Simulation summary

With PBEsol ΔSCF on r²SCAN+rVV10 geometries, we obtain for a surface Rh atom (bonded to 9 Rh, and to C of the adsorbate; level with the adsorbate-free surface's top heavy atom; one of 6 alike) beside the adsorbed product of the step AlMe2* → AlMe* + Me* (earlier: AlMe3 monomer dissociates at its bond to Me) on bare Rh(111) (coverage 1.01 per nm²) (remark: its lab check passed, but had no case like this; the product may have lower forms) a BE(Rh 3d5/2) relative to the Fermi edge with single-line experimental calibration of 306.96 eV and a Rh 3d5/2 core-level shift with respect to the substrate line of -0.26 eV.